PET-OMat-S (machine-learned potential) predicts that the (100) facet of ZrV2B2 (I4/mmm) (8.5 Å film) has a surface energy per unit area of 2.89 J/m2.

r2SCAN+SOC predicts that the (001) surface of LiLaGe2 (Pnma) (10.8 Å film) (remark: doubtful: it includes the strain energy of another functional's geometry) has a surface energy per unit area of 1.04 J/m2.

DFT (PBEsol) predicts that the (110) facet of Ra2PbTeO6 (Fm-3m) (9.2 Å film) has a surface energy per unit area of 0.72 J/m2.

DFT (PBEsol) gives YScZr6Cu4 (I4mm) a longitudinal acoustic velocity (polycrystalline average) of 4.857 km s⁻¹, an isotropic aggregate VS of 2.549 km s⁻¹ and a Debye temperature from elastic wave velocities of 317.0 K.

PET-OMat-S (machine-learned potential) predicts that VMn2As (Fm-3m) has an enthalpy of formation of -0.24 eV atom⁻¹.

MACE-MPA-0 (machine-learned potential) gives a neutral Ni vacancy in Sc4Pd2NiZn (R-3m) (32-atom cell, from the pure elements) a defect formation enthalpy ΔHf of 1.33 eV.

MACE-MPA-0 (machine-learned potential) predicts that Ni3CuSn3 (Cm) has an average volume per atom of 16.8 Å³ per atom.

HSE06 hybrid DFT gives Mg4ZnCd3Te8 (C2) an enthalpy of formation of -0.81 eV atom⁻¹.

AM05 predicts that lutetium on the yttrium site (LuY) in Mg3La4Y (P4/mmm) (1 in 4) has a near-Fermi-level density of states (DOS, window half-width ≈ 0.4 eV) of 1.201 states/eV per atom.

rev-vdW-DF2 predicts that silicon on the selenium site (SiSe) (site 3 of 4) in 6R-TaSe2 (1 in 16) (remark: doubtful: it includes the strain energy of another functional's geometry) has a substitution energy E_sub of 2.63 eV.

r2SCAN meta-GGA gives B substituting for N (next to 6 Hf) in Hf4ZrTiN6 (P-1) (1 in 12) a length of lattice vector a of 3.204 Å, a b-axis length of 5.545 Å, a unit cell dimension c of 8.435 Å, an average distance from the impurity site to the 6 nearest atoms of 2.273 Å and a per-atom volume change ΔV/V0 of 1.585 %.

DFT (PBEsol) predicts that the (11-20) facet of Ti2V4W3 (P-3m1) (8.7 Å film) has a WF of 4.75 eV.